Simulation summary

| crystal | space group | system | functional | remark | Marcus capture barrier (electron capture at charge +1) [eV] |
|---|---|---|---|---|---|
| 4H-silicon carbide | P63mc, #186 | O_i center, N↑ − N↓ equivalent to 1 μB at q = +1 and 0 μB at q = 0, higher-lying local minimum at q = 0 | HISS | other motions may carry the capture; the carrier changes its orbital on the way; from an extrapolated curve; such barriers missed their lab check, and real ones can be far lower | 0.27 |